Calculated properties

SnPt2O6 (C2/m), sheet, 1 layer
functional: r2SCAN+D3(BJ)
E_vac − E_CBM: 5.2 eV

CuSbS2(001) (C2/c, No. 15), 8.0 Å thick
functional: MS-B86bl
E_vac − E_CBM: 4.1 eV
observed: CuSbS2 (phase not stated): electron affinity 3.43 eV (measured ionisation energy minus 300 K indirect gap, XPS and optical absorption)

CoTeMoO6, neutral Mo vacancy in a sheet, 36-atom cell
functional: r2SCAN+rVV10
remark: not the ground state; doubtful
E_vac − E_CBM: 4.9 eV

Pb5Se2Te3 (I4/mmm), (100) surface, 8.9 Å film
functional: mBEEF
E_vac − E_CBM: 3.9 eV

OsTlO3 (R-3), (11-20) surface, 8.2 Å film
functional: HISS
E_vac − E_CBM: 4.7 eV

SnAt2 (P63mc, No. 186), ultrathin sheet, 3L
functional: N12-SX
E_vac − E_CBM: 3.5 eV

Gd2ZrO5 (Cmcm), (001) surface, 10.9 Å film
functional: PBEsol
E_vac − E_CBM: 1.3 eV

HfSiO4 (I41/amd), (110) surface, 7.0 Å film
functional: r²SCAN
E_vac − E_CBM: 3.3 eV

CdSnS2 (P63mc), (11-20) surface, 9.9 Å film
functional: GAM
E_vac − E_CBM: 3.6 eV

HgZn3S3Se(11-20) (R3m, No. 160), 9.8 Å thick
functional: HISS
E_vac − E_CBM: 3.8 eV

NaIBr2(11-20) (P63/mmc, No. 194), 4.6 Å thick
functional: PBEsol
E_vac − E_CBM: 4.5 eV

Rb2NaRhCl6(10-10) (P-3m1, No. 164), 12.0 Å thick
functional: mBEEF
E_vac − E_CBM: 3.4 eV

EuZnSbF(100) (P4/nmm, No. 129), 8.5 Å thick
functional: HSE06
E_vac − E_CBM: 2.4 eV

Pb3CdSnS5(11-20) (R3m, No. 160), 8.2 Å thick
functional: r²SCAN
E_vac − E_CBM: 3.1 eV

CaSn2Te3, film with its surfaces parallel to the (001) planes, roughly 13 Å in thickness, corresponding to a {110} face of the cubic parent
functional: LDA
E_vac − E_CBM: 4.8 eV

Sr2CaBN3(110) (P4/mmm, No. 123), 7.8 Å thick
functional: HSE06
E_vac − E_CBM: 1.4 eV

Pb4SnSe4Te(010) (Cm, No. 8), 4.3 Å thick
functional: r²SCAN
E_vac − E_CBM: 3.2 eV

AlVO4(001) (C2/m, No. 12), 18.1 Å thick
functional: r²SCAN
E_vac − E_CBM: 4.9 eV

KTlCl4(101) (I41/a, No. 88), 12.6 Å thick
functional: HLE17
E_vac − E_CBM: 5.8 eV

BaAuSbTe3 (P21/m), (010) surface, 8.9 Å film
functional: vdW-DF2
E_vac − E_CBM: 3.9 eV

LiRaFeF6(11-20) (P312, No. 149), 10.6 Å thick
functional: HISS
E_vac − E_CBM: 3.9 eV

SnSe2 (R-3m), sheet, 2 layers
functional: MS-PBEl
E_vac − E_CBM: 5.2 eV
observed: SnSe2 (P-3m1): electron affinity 5.18 eV (n-type)

SrAu2SnSe4 (I222), (010) surface, 15.8 Å film
functional: HSE06
E_vac − E_CBM: 4.0 eV

BaZnCl4(001) (Pbcn, No. 60), 6.8 Å thick
functional: r2SCAN+D4
E_vac − E_CBM: 2.6 eV

In2AlP3(110) (Cmc21, No. 36), 8.0 Å thick
functional: r2SCAN+rVV10
E_vac − E_CBM: 3.6 eV

SrCu2Se2(11-20) (P-3m1, No. 164), 10.3 Å thick
functional: N12
E_vac − E_CBM: 2.7 eV

Ba5Bi2O2(010) (C2/m, No. 12), 8.3 Å thick
functional: PBEsol+D3
E_vac − E_CBM: 1.4 eV

InGa3N2As2(11-20) (P3m1, No. 156), 9.1 Å thick
functional: TM
E_vac − E_CBM: 4.4 eV

BeGeN2, (110) film, about 7 Å thick (on the ordered crystal's own axes)
functional: HISS+SOC
E_vac − E_CBM: 3.4 eV

ordered CdSe0.8Te0.2(100) (I-4, No. 82), 14.6 Å thick
functional: r2SCAN+D3(BJ)
E_vac − E_CBM: 4.7 eV

In2ZrF6(010) (C2/m, No. 12), 7.7 Å thick
functional: PBEsol
E_vac − E_CBM: 3.5 eV

WMo2S6 (Cm, No. 8), ultrathin sheet, 2L
functional: r2SCAN+D3(BJ)
remark: doubtful
E_vac − E_CBM: 4.4 eV